Calculated properties

LaAg2Zn2, (100) film, about 8 Å thick (on the ordered crystal's own axes), with Cu for the outermost Ag by DFT-PBEsol → ⟨d_NN⟩ 2.620 Å, vertical distance between the top and bottom atoms 6.379 Å, shortest interatomic distance between a substituted site and the remainder of the film 2.435 Å
Ti3N (R-3c), (10-10) surface, 7.3 Å film by DFT-HSE06 → density of states N(E) averaged over approximately E_F ± 0.2 eV 0.465 states/eV per atom